DFT results

Calculations on ion-pair production in the gas phase (e + MoCl4I → MoCl4⁺ + I⁻ + e) with r2SCAN-D4//ωB97X-D3(BJ) (remark: not checked against measurements) yield a thermodynamic threshold energy at 0 K of 6.45 eV.